| compound | space group | method | electrical resistivity at 300 K [μΩ·cm] |
|---|---|---|---|
| ZrCu2Ga | P63/mmc | DFT-PBEsol | 33.8 |